Calculated properties

harmonic transition-state theory on r2SCAN+rVV10//rev-vdW-DF2 run on Al(C2H5)3(ads) → Al(C2H5)2(ads) + C2H5(ads) on RuAl(100) (Al termination, F precoverage 11.2 nm⁻²), slab cell with a surface area of 1.07 nm² (remark: the same calculation in rev-vdW-DF2 missed its lab check on clean surfaces' barriers; the layer rearranges into a higher form than its reference, and a lower one may exist; it may split as it lands; may be too fast, as any rise to the separated fragments isn't counted) finished: log10 of the forward rate coefficient in s⁻¹ at 200 °C = 11.5, log10 of the forward rate coefficient in s⁻¹ at 300 °C = 11.8, log10 of the forward rate coefficient in s⁻¹ at 400 °C = 12.0
r2SCAN+rVV10 run on rock-salt MgO with 1 Hf in place of Mg and 1 vacant Mg site in a 16 f.u. cell, lowest-energy configuration found, relaxed to zero stress, space group I4/mmm (remark: not checked against measurements) finished: effective CN of Hf atoms = 6, maximum atomic displacement of Hf relative to its ideal position = 0.00 angstrom, maximum atomic displacement of O relative to its ideal position = 0.13 angstrom
r2SCAN with HSE06 band edges run on ferroelectric LN, platinum at the niobium position (remark: spin-orbit coupling matters here, and is left out; less sure for a partly filled d or f shell; the carriers may be the host's own; a charge may not be stable; the host's gap is unsure) finished: E(+3/+4) - E_VBM = 0.52 eV, E_CBM - E(+3/+4) = 4.51 eV, E(+2/+3) - E_VBM = 0.68 eV, E_CBM - E(+2/+3) = 4.35 eV
DD-PBE0 on HSE06 geometries run on ordered Hf0.5Zr0.5O2 in No. 7, fluorine-fluorine pair (F_O–F_O), polar orthorhombic phase, Hf and Zr in alternate (001) planes, charge +1, spin 1/2, on the O site with 1 Hf and 2 Zr at a mean 2.11 Å and the O site with 2 Hf and 1 Zr at a mean 2.11 Å, about C1 symmetry, nucleus: Zr with 7 O at 2.03 to 2.30 Å, 3.47 Å from the atom with the most spin (remark: this charge is never the stable one) finished: net unpaired spin inside the atomic Voronoi polyhedron = 0.008 electrons
TASK on r2SCAN+rVV10 geometries run on wurtzite-phase AlN(0001) layer between two platinum (111) contacts held at the same potential, 8 cation planes thick, fcc Pt strained to fit the film, abrupt single-domain model, with 1/3 N added for each outermost cation at its top interface (remark: not checked against measurements; an electrode reconstructed; such voltages were far off in lab checks, mostly with the wrong sign) finished: (φn^top − φn^bottom)/e at zero displacement field = -0.76 V
HSE06 ΔSCF on HSE06+D3(BJ) geometries run on amorphous HfO2 on monolayer WSe2, Se atom (bonded to 3 W at 2.51 to 2.52 Å; 3.1 Å from the defect's centre; 1.6 Å into the monolayer WSe2 from the interface) at an O dangling bond (backed by two Hf) with F in place of the O (charge 0; 1.4 Å into the amorphous HfO2 from the interface) in a stack (remark: atoms' shifts narrowly missed their lab check; one small model of the interface) finished: ΔBE (Se 3d, same atom, with defect minus without) = -0.21 eV
LAK on r2SCAN geometries run on amorphous In2O3, O atom (bonded to 4 In at 2.16 to 2.22 Å), defect-free, quenched sample 6 (remark: such values missed their lab check; a learned potential made the glass) finished: ¹⁷O quadrupolar coupling constant C_Q = 1.74 MHz
RPBE on rescaled rev-vdW-DF2 geometries run on Sn_Si in tetragonal MoSi2(110) (Mo/Si termination, site depth 2.3 Å) (remark: the same calculation in rev-vdW-DF2 missed its lab check on pure metals) finished: energy change on replacing one silicon atom with tin (source: solid α-tin, sink: solid silicon) = 2.26 eV, segregation energy ΔE_seg referenced to a like site 4.5 Å beneath the surface (negative values favour this site) = 0.09 eV
LAK on r2SCAN geometries run on Te-doped InAlP2 (P4̅m2), 1.56% Te_P, 3.4×10²⁰ cm⁻³, ordered alloy phase, periodic dopants in the neutral charge state, undoped r2SCAN lattice vectors, spin-orbit effects omitted (remark: not checked against measurements) finished: electron Fermi energy (EF − Ec) from the unperturbed host band structure at the same carrier concentration = 0.172 eV, Fermi-level density of states N(EF) for the same number of electrons in rigid host bands = 3.7e+21 per eV per cm³
GGA-PBEsol run on diffusion of the F interstitial or interstitialcy along the (11-21) twin boundary in WC-type TaN (remark: not checked against measurements) finished: Em along [1-100] = 1.88 eV, Em along [11-2-6] = 2.00 eV, excess migration barrier over bulk for the easiest direction = -1.38 eV, migration barrier in the easiest direction minus the bulk's, plus the segregation energy = -2.70 eV
LC-ωPBE-D3(BJ)/SMD//B3LYP-D4 run on H3PO4-promoted Si–N hydrolysis of the silicon nitride model cluster Si(NHSiH3)2F-NHSiH3 in water, associative attack at 1 molar etchant, with 3 more water molecules included explicitly (remark: this method missed its lab check) finished: Gibbs free energy of TS7 relative to separated reactants (Si–N cleavage, 25 °C) = 38.3 kJ mol⁻¹
DD-PBE0 on HSE06 geometries run on monoclinic hafnium dioxide, nitrogen-yttrium pair (N_O–Y_Hf), charge +3, spin 1/2, on the O site with 3 Hf at a mean 2.08 Å, about C1 symmetry, nucleus: Hf with 7 O at 2.02 to 2.26 Å and 1 N at 2.58 Å, 2.58 Å from the atom with the most spin (remark: the isotropic part lacks core polarization) finished: A_iso(¹⁷⁷Hf) = 16.5 MHz, dipolar ¹⁷⁷Hf hyperfine coupling constant T (A∥ = a_iso + 2T) = 1.12 MHz
LAK ΔSCF on r2SCAN geometries run on amorphous In-Ga-O with In:Ga = 1:2, In atom (with a share of the trapped electrons; neighbours O at 2.16, 2.23, 2.31, 2.31 and 2.51 Å; nearest metal Ga at 2.61 Å; 3.75 Å from the defect) at interstitial H (charge -1; as a hydroxyl; nearest metals Ga at 2.3 Å, In at 2.5 Å, In at 2.5 Å, In at 2.8 Å and Ga at 3.1 Å) (remark: not checked against measurements; a learned potential made the glass; metals trap two of the electrons, and in HSE06 such forms are almost never as stable as charge +1; includes a lasting rearrangement of the glass; without the cell's charged background, about 0.2 eV higher per unit of positive charge) finished: In 3d core-level binding energy shift relative to the In average in the defect-free film = -0.35 eV
r2SCAN+rVV10 run on free-standing (11-20) film of 8 cation layers cut from hexagonal (P-3m1) La2O3, orientation given for a 3.9 × 3.9 × 6.1 Å bulk cell, each surface carrying 2 adsorbed H2O per 41 Å² (remark: not checked against measurements; sensitive to the arrangement of H) finished: magnitude of the vacuum-level offset between the two faces = 0.01 eV, change in ionization potential relative to the bare film (from the bulk VBM, averaged over both surfaces) = 0.52 eV
r²SCAN run on amorphous oxide with a metal composition of In:Ga:Zn = 1:4:1, Ga atom (with a share of the trapped electrons; neighbours O at 1.96, 2.04, 2.07 and 2.17 Å; nearest metal Ga at 2.87 Å; 1.81 Å from the defect) at an O vacancy holding one H (charge -1; as H on metal; the missing O was bonded to 1 In and 2 Ga; nearest metals In at 1.8 Å, Ga at 1.8 Å, Ga at 2.4 Å, Ga at 3.2 Å and Ga at 3.3 Å) (remark: not checked against measurements; a learned potential made the glass; metals trap two of the electrons, and in HSE06 such forms are almost never as stable as charge +1; without the cell's charged background, about 0.2 eV higher per unit of positive charge; with the core hole its sign may differ) finished: Ga 1s BE shift (initial state only) vs. mean Ga BE of the defect-free film = 0.23 eV, initial-state gallium 1s core-electron binding energy minus that of the same atom without the defect = 0.27 eV
r2SCAN+rVV10 run on Si0.5Ge0.5(100), with OH on each dimer's Si and H on its Ge, on alternate sides of the row, etch step (*Ge)2(*GeH)Si(OH) + H2O(g) → (*Ge)2Si(OH)2 + *GeH2 (H2O breaking the Si-Ge dimer bond), at the Si that starts bonded to O at 1.66, Ge at 2.39, Ge at 2.39 and Ge at 2.46 Å, whose 2.46 Å bond breaks, 1.22 nm² cell (remark: one random arrangement of the alloy) finished: ZPE correction to Ea (adsorbed state → TS) = -0.05 eV, ZPE correction to the transition-state energy relative to the separated reactants = 0.06 eV, ΔZPE_ads (before reaction) = 0.11 eV, ΔZPE of reaction, from isolated reactants to product = 0.00 eV